DFT results

DFT-r2SCAN run on ZrTi2S(001) surface (#63) finished: surface energy γ = 2.00 J m-2
DFT-r2SCAN run on Ti2Be2Ga (Cmmm), (061) surface finished: surface energy γ = 2.34 J m-2
DFT-r2SCAN run on Co2Si (Pnma), (100) surface finished: surface energy γ = 2.34 J m-2
DFT-r2SCAN run on ZnS (P63mc), (11-22) surface finished: surface energy γ = 0.64 J m-2
r²SCAN+rVV10 run on chalcopyrite MgSiSb2(116) surface finished: surface energy γ = 0.69 J m-2
DFT-r2SCAN run on Ir4Zn3Si(114) surface (#139) finished: surface energy γ = 1.99 J m-2
DFT-r2SCAN run on W2N3(111) surface (#8) finished: surface energy γ = 2.31 J m-2
DFT-r2SCAN run on MgNiAl4(012) surface (#51), no spin finished: surface energy γ = 1.11 J m-2
r²SCAN+rVV10 run on BaAgInSn2(112) surface (#107) finished: surface energy γ = 0.67 J m-2
DFT-r2SCAN run on CdZn3O4(114) surface (#121) finished: surface energy γ = 1.29 J m-2
DFT-r2SCAN run on NiO(100) surface (#225) finished: surface energy γ = 1.13 J m-2
DFT-r2SCAN run on MgCd7O8 (P3m1), (21-30) surface finished: surface energy γ = 0.99 J m-2